Q: What does optB88-vdW//rev-vdW-DF2 give for the reaction CH3* → CH2* + H* on Al-terminated RuAl(100) precovered with 5.6 CH3 per nm² (in-plane cell area 1.07 nm²) (remark: the same calculation in rev-vdW-DF2 missed its lab check on clean surfaces' barriers)?
A: The reverse activation energy relative to the separately adsorbed products is 1.04 eV and the coverage-induced shift of the transition-state energy from its clean-surface value, both relative to the gas phase is 0.12 eV.

Task: estimate the optB88-vdW//rev-vdW-DF2 result for the reaction SiH* → H* + Si* on Mo(110) precovered with 14.3 Si per nm² (1.12 nm² cell) (remark: the same calculation in rev-vdW-DF2 missed its lab check on clean surfaces' barriers; the surface itself rearranges; the layer rearranges into a higher form than its reference, and a lower one may exist).
Answer: reverse activation energy relative to the separately adsorbed products 0.61 eV

Q: What does RPBE//rev-vdW-DF2 give for the reaction SiH4* + Cl* → SiH3* + HCl* on Rh(111) precovered with 4.0 Cl per nm² (in-plane cell area 1.01 nm²) (remark: an adsorbed state may be short-lived; the saddle has no imaginary mode on a rigid slab; a lower path, on which other bonds change too, may exist; DFT didn't follow the whole path)?
A: The reverse activation energy relative to the separately adsorbed products is 0.78 eV.

Task: estimate the r²SCAN+rVV10//rev-vdW-DF2 result for the reaction RuF* → Ru* + F* on Ru(0001) precovered with 7.9 SiF per nm² (in-plane cell area 1.02 nm²) (remark: the same calculation in rev-vdW-DF2 missed its lab check on clean surfaces' barriers; the layer has a lower arrangement that the search missed; the barrier may be too high, as the path starts above the reactants' lowest state; counts from the reactant's rearranged layer; the top may be too high, as its layer is in a higher form than the reactant's; the search may have missed a lower arrangement of the layer; a lower path, on which other bonds change too, may exist).
Answer: reverse activation energy relative to the separately adsorbed products 1.79 eV and coverage-induced shift of the transition-state energy from its clean-surface value, both relative to the gas phase 1.27 eV

Q: What does rev-vdW-DF2 give for the reaction IrF2* + H* → IrF* + HF* on Ir(211) precovered with 3.7 N per nm² (in-plane cell area 1.09 nm²) (remark: this method missed its lab check on clean surfaces' barriers)?
A: The reverse activation energy relative to the separately adsorbed products is 0.54 eV and the coverage-induced shift of the transition-state energy from its clean-surface value, both relative to the gas phase is 0.17 eV.

Q: What does optB88-vdW//rev-vdW-DF2 give for the reaction Ni(iPr-dad)2* → Ni(CH3CH(CH3)NCHCHNC(CH3)CH3)(iPr-dad)* + H* on Ni/Si-terminated NiSi(111) precovered with 13.0 Si per nm² (1.54 nm² cell, iPr-dad: 1,4-diisopropyl-1,4-diazabutadiene) (remark: the same calculation in rev-vdW-DF2 missed its lab check on clean surfaces' barriers; the surface itself rearranges; the search may have missed a lower arrangement of the layer)?
A: The reverse activation energy relative to the separately adsorbed products is 2.42 eV.

Task: estimate the RPBE//rev-vdW-DF2 result for MoF6* → MoF5* + F* on Si-terminated tetragonal MoSi2(112) with 9.7 F/nm² preadsorbed (in-plane cell area 1.24 nm²) (remark: the surface itself rearranges; the layer rearranges into a higher form than its reference, and a lower one may exist; an adsorbed state may be short-lived; it may split as it lands; the barrier may be too high, as the path starts above the reactants' lowest state; may include a further rebuilding of the surface; the top lies below the separated reactants or products).
Answer: reverse activation energy relative to the separately adsorbed products -0.83 eV

Task: estimate the rev-vdW-DF2 result for AlH(CH3)2* dissociation to AlH(CH3)* and CH3* on the Al-terminated θ-CuAl2(001) surface at an acac precoverage of 2.2 nm⁻² (1.83 nm² cell, acac: acetylacetonate) (remark: this method missed its lab check on clean surfaces' barriers; the surface itself rearranges; the layer rearranges into a higher form than its reference, and a lower one may exist; the layer has a lower arrangement that the search missed; counts from the reactant's rearranged layer).
Answer: reverse activation energy relative to the separately adsorbed products 0.39 eV

Task: estimate the optB88-vdW//rev-vdW-DF2 result for the reaction Sc(CH3NC(CH3)NCH2)* → Sc* + CH3NC(CH3)NCH2* on Al/Sc-terminated Al3Sc(111) precovered with 12.1 N per nm² (1.16 nm² cell) (remark: the same calculation in rev-vdW-DF2 missed its lab check on clean surfaces' barriers; the surface itself rearranges; the layer rearranges into a higher form than its reference, and a lower one may exist; the layer has a lower arrangement that the search missed; counts from the reactant's rearranged layer; the top may be too high, as its layer is in a higher form than the reactant's; may include a further rebuilding of the surface; only an estimate, as no saddle converged).
Answer: reverse activation energy relative to the separately adsorbed products 1.94 eV

Q: What does RPBE//rev-vdW-DF2 give for SiH2Cl2* dissociation to SiH2Cl* + Cl* over Si-precovered, Si-terminated CoSi2(111) (16.1 adatoms/nm²) (in-plane cell area 1.12 nm²)?
A: The reverse activation energy relative to the separately adsorbed products is 1.65 eV and the energy of the activated complex relative to the reactant in the gas phase is 1.17 eV.

Task: estimate the rev-vdW-DF2 result for the reaction NH* → H* + N* on Al/Ni-terminated NiAl(110) precovered with 10.7 O per nm² (in-plane cell area 0.94 nm²) (remark: this method missed its lab check on clean surfaces' barriers; the surface itself rearranges).
Answer: reverse activation energy relative to the separately adsorbed products 1.18 eV and coverage-induced shift of the transition-state energy from its clean-surface value, both relative to the gas phase -0.37 eV

Q: What does r²SCAN+rVV10//rev-vdW-DF2 give for the elementary step SiH2Cl2* → SiH2Cl* + Cl* over Co/Si-terminated CoSi(100) with 20.5 Co adatoms per nm² (in-plane cell area 1.17 nm²) (remark: the same calculation in rev-vdW-DF2 missed its lab check on clean surfaces' barriers; the energy of spin polarization is rev-vdW-DF2's; an adsorbed state may be short-lived; the saddle is mainly another motion than the bond's breaking; the slab's lower magnetic state isn't used; further bonds break past the saddle)?
A: The reverse activation energy relative to the separately adsorbed products is 3.02 eV.